Compound & Space group & System & Method & Result \\
\hline
scandium titanium iron silicide (ScTiFeSi2) & C2/m, No. 12 & - & DFT (r2SCAN) & ħω_p 1.93 eV; root-mean-square Fermi velocity 1.80 ×10⁵ m/s; product of electrical resistivity ρ and carrier mean free path λ 25.6 ×10⁻¹⁶ Ω m²; lowest Drude plasma frequency 1.59 eV; ħω_p (max) 2.17 eV; resistivity × MFP along the best axis 20.5 ×10⁻¹⁶ Ω m² \\
calcium nickel phosphide (Ca3Ni4P4) & Immm, No. 71 & - & DFT (r2SCAN) & average atomic basin volume of calcium from Bader analysis 12.4 Å3; average atomic basin volume of nickel from Bader analysis 14.2 Å3; average atomic basin volume of phosphorus from Bader analysis 20.0 Å3 \\
intermetallic BaCuIn2Sn & I4mm, No. 107 & 119Sn Mössbauer effect & DFT (r2SCAN) & δ(Sn) relative to CaSnO3 or SnO2 2.09 mm/s; ΔE_Q(Sn) 0.27 mm/s; Sn-site V_zz -3.23 ×10²¹ V/m²; (V_xx − V_yy)/V_zz at the Sn site 0.00 \\
lanthanum nickel iridium germanide (LaNiIrGe2) & I-4m2, No. 119 & - & DFT (r2SCAN) & cell volume per atom 18.2 Å^3/atom \\
cobalt antimonide (Co2Sb3) & R-3c, No. 167 & - & DFT (r2SCAN) & saturation magnetization 0.088 T; electron spin polarisation at ε_F 4 % \\
lanthanum rhodium germanide (La2Rh3Ge5) & Ibam, No. 72 & - & DFT (r2SCAN) & shear modulus 54.6 GPa; Young modulus 143 GPa; Poisson's coefficient ν 0.31; density 8.36 g/cm³; bulk modulus (K) 125 GPa; A^U 0.36 \\
titanium vanadium silicide (TiVSi) & Pnma, No. 62 & - & DFT (r2SCAN) & elastic modulus c11 298 GPa; elastic modulus c12 142 GPa; elastic modulus c13 87.5 GPa; elastic modulus c22 222 GPa; elastic modulus c23 113 GPa; elastic modulus c33 359 GPa \\
Bi3InTa4O16 & P1 & - & DFT (r2SCAN) & elastic modulus c11 249 GPa; elastic modulus c12 88.8 GPa; elastic modulus c13 88.5 GPa; elastic modulus c22 210 GPa; elastic modulus c23 74.4 GPa; elastic modulus c33 189 GPa \\